Oxygen at an interstitial site in rhenium (space group P6₃/mmc) (under 1 bar of O2, if no compound forms) was studied in r2SCAN meta-GGA (remark: this method missed its lab check on heats of solution), where its log10 of the equilibrium concentration of dissolved O in atoms per host atom at 100 °C equals -5.7, its log10 of the equilibrium concentration of dissolved O in atoms per host atom at 400 °C equals -5.3 and its log10 of the equilibrium concentration of dissolved O in atoms per host atom at 800 °C equals -5.1. Within r²SCAN+rVV10, the band of the bend of OH bonded to Hf and Si (one mode per cell) at the reacting site after the step O-HfCl3* + iPrOH → O-HfCl2(OiPr)* + HCl (earlier: HfCl4 binds at O-H and loses Cl as HCl) on low-cristobalite SiO₂(101) (single-silanol coverage: 4.9 nm⁻²) (1.6 nm² cell) (remark: not checked against measurements; the product may have lower forms) is found to have an out-of-plane IR intensity per cell of 140 km/mol. Within r2SCAN meta-GGA, boron at the indium position in ordered In₀.₂₅Al₀.₇₅As (space group P4̄3m) (an ordered alloy) is found to have a nearest-neighbour B–As distance, charge state 0 of 2.17 Å and an off-center distance of the B dopant, charge state 0 of 0.02 Å. Within rev-vdW-DF2//r²SCAN+rVV10, hexafluoroacetylacetone (enol) adsorbed on Ge(100)-(2×1), with one OH and one H on each dimer, and every OH on the same side of the row (coverage 0.78 per nm², reacted: C5H3O3F6 (with OH from the surface, on Ge)) (remark: not checked against measurements; other products may be lower) is found to have an adsorption energy of the reacted state relative to the gas-phase molecule (negative if exothermic) of -0.73 eV. An O atom (neighbours Ga at 1.89 Å (which has 4 O), Ga at 1.93 Å (4 O), In at 2.17 Å (5 O), In at 2.56 Å (5 O); 1.69 Å from the defect) at an O vacancy (charge +2; the missing O was bonded to 3 In and 1 Ga; nearest metals In at 2.1 Å, Ga at 2.1 Å, In at 2.4 Å, In at 2.7 Å and Ga at 3.1 Å) in amorphous In-Ga oxide (In:Ga = 2:1) was studied in r²SCAN with a full core hole (remark: such values missed their lab check; a learned potential made the glass), where its ΔE_onset (O K-edge XAS, relative to the same atom without the defect) equals 0.55 eV and its O K-edge XANES centroid shift (same atom, with defect minus without) equals -0.14 eV. The reaction In(OiPr)3* → In vacancy + In(OiPr)3(g) at a top In atom (originally bonded to 3 O and 3 F) on fluorinated bixbyite In2O3(111), with 3.4 F per nm² (1.78 nm² cell) was studied in ωB97M-V//r²SCAN+rVV10 (remark: not checked against measurements; a state may be metastable), where its desorption energy of the etching product equals 7.73 eV. Within PBEsol ΔSCF on r²SCAN+rVV10 geometries, a C atom (bonded to H and 2 C) of intact adsorbed acetylacetone (enol) on hydroxylated anatase TiO₂(001) surface (4.7 terminal OH/nm²) (coverage 0.78 per nm²) (remark: the real surface's full reconstruction is left out) is found to have a C 1s core ionization energy (relative to the vacuum level of the surface with no adsorbate, calibrated using one experimental peak) of 290.35 eV. Within r2SCAN meta-GGA, an O atom (bonded to 2 Ga and 2 Zn; 2.74 Å from the defect) at an O vacancy holding one H (charge -1; as H on metal; the missing O was bonded to 3 Ga; nearest metals Ga at 1.5 Å, Ga at 1.7 Å, Ga at 2.1 Å, Zn at 3.6 Å and Ga at 3.6 Å) in gallium zinc oxide (amorphous, 2 Ga per 1 Zn) (remark: such values missed their lab check; a learned potential made the glass; metals trap two of the electrons) is found to have a NQCC C_Q for ¹⁷O of 2.98 MHz and an EFG asymmetry parameter η of 0.56.